Computed values

When HfCoGe (Pnma) (+4.5% biaxial strain in the (010) plane) is calculated with PET-OMat-S (machine-learned potential), the volume is 16 Å³/atom.

When tetragonal SnPb$_2$Si$_{13}$ (No. 111) (ε$_{biax}$ = +2.4% in the (001) plane) is calculated with PET-MAD-S 1.6 (machine-learned potential), the volume is 24 Å³/atom.